DFT-PBEsol gives the (100) surface of tetragonal AuPSr in I4₁md, No. 109 (film thickness 10.7 Å) a WF of 3.3 eV.

vdW-DF predicts that the (001) surface of orthorhombic In₆Sc₅Ti in Immm, No. 71 (film thickness 6.6 Å) has a WF of 3.3 eV.

DFT (r2SCAN) predicts that the (001) surface of Cs2AgF4 in I4/mmm (14.4 Å film) has a WF of 4.3 eV.

hybrid DFT (HSE06) gives the (100) surface of tetragonal CuRhTi₆ in I4/mmm, No. 139 (film thickness 4.3 Å) a WF of 4.0 eV.

DFT-PBEsol gives the (11-20) surface of trigonal CCrMoN in P3m1, No. 156 (film thickness 7.0 Å) a WF of 4.2 eV.

mBEEF predicts that the (100) surface of orthorhombic AlGeSc in Cmcm, No. 63 (film thickness 5.9 Å) has a WF of 4.0 eV.

optB88-vdW gives the (110) surface of monoclinic Al₂Cu₄Sr₃ in C2/m, No. 12 (film thickness 8.0 Å) a WF of 2.3 eV.

DFT (r2SCAN) predicts that a (100) surface slab of In₃Pd₂ (about 11 Å thick, with magnesium in place of the outermost indium) has a WF of 3.7 eV.

HISS predicts that the (100) surface of HfCoSi in I4/mmm (9.2 Å film) has a WF of 4.2 eV.

r²SCAN+SOC gives the (10-10) surface of trigonal AgCu₂Sb₂Sr in P-3m1, No. 164 (film thickness 11.4 Å) a WF of 4.5 eV.

DFT (r2SCAN) gives the (110) surface of L21 MnPd₂Sn (film thickness 4.5 Å) a WF of 4.3 eV.

r²SCAN+rVV10 predicts that the (100) surface of tetragonal CoIr₂Mo in I4/mmm, No. 139 (film thickness 3.8 Å) has a WF of 5.2 eV.

DFT-PBEsol predicts that the (11-20) surface of hexagonal LaNbSi₃ in P6₃/mmc, No. 194 (film thickness 12.4 Å) has a WF of 4.3 eV.

WC gives the (010) surface of Sr3Mg2Au3Sn in Amm2 (6.7 Å film) a WF of 2.0 eV.

DFT-PBEsol gives the (11-20) surface of trigonal C₂HfSc₃Sn₂ in P3m1, No. 156 (film thickness 8.3 Å) a WF of 3.3 eV.

DFT-PBEsol gives a (110) surface slab of DyS (ca. 8 Å thick) (remark: not the ground state) a WF of 2.6 eV.

optPBE-vdW gives the (010) surface of orthorhombic Au₂Cu in Pnma, No. 62 (film thickness 8.0 Å) (remark: doubtful: the k-mesh, or the interpolation on it, may be too coarse) a WF of 5.1 eV.

hybrid DFT (HSE06) gives the (10-10) surface of hexagonal Pt₃Sr₂Zn₆ in P-62m, No. 189 (film thickness 13.3 Å) a WF of 3.2 eV.

r²SCAN+rVV10 gives the (100) surface of monoclinic CrRu₂ in C2/m, No. 12 (film thickness 13.9 Å) a WF of 4.5 eV.

DFT (LDA) predicts that a (001) film of Pt6Ni2Al (about 8 Å thick (on the ordered crystal's own axes), with Rh for the outermost Pt) has a WF of 5.1 eV.

BLYP predicts that the (110) surface of tetragonal La₃MgY₂ in P4/mmm, No. 123 (film thickness 10.3 Å) has a WF of 1.8 eV.

DFT (r2SCAN) predicts that a (10-10) surface slab of Co₂CuNi₂ (approximately 8 Å thick, indexed in the unit cell of the ordered structure) has a WF of 4.3 eV.

r²SCAN+SOC gives the (100) surface of tetragonal GeHfV in P4/nmm, No. 129 (film thickness 7.3 Å) a WF of 4.2 eV.

DFT (LDA) gives a (001) film of RaCrS2 (about 9 Å thick (on the ordered crystal's own axes)) a WF of 3.1 eV.

DFT (LDA) gives the (110) surface of Heusler GaNi₂V (film thickness 6.1 Å) a WF of 4.6 eV.

optB86b-vdW predicts that the (10-10) surface of ScZr2N3 in P-3m1 (11.1 Å film) has a WF of 4.1 eV.

DFT-PBEsol predicts that the (010) surface of monoclinic S₆Sc₅ in C2/m, No. 12 (film thickness 10.9 Å) has a WF of 3.5 eV.

DFT-PBEsol predicts that the (10-10) surface of rhombohedral BiKTe₂ in R-3m, No. 166 (film thickness 6.5 Å) (remark: doubtful: the k-mesh, or the interpolation on it, may be too coarse) has a WF of 3.5 eV.

DFT (r2SCAN) predicts that a (11-20) surface slab of La₂Rh (ca. 8 Å thick) has a WF of 2.9 eV.

DFT-PBEsol predicts that the (10-10) surface of Hf3IrAu2Al3 in P-62m (17.3 Å film) has a WF of 3.8 eV.

hybrid DFT (HSE06) gives the (110) surface of tetragonal InNb₂Ru₃ in P4/mmm, No. 123 (film thickness 4.5 Å) a WF of 4.5 eV.

vdW-DF-cx predicts that the (110) surface of L21 AlFe₂Mn (film thickness 7.9 Å) (remark: not the ground state) has a WF of 4.7 eV.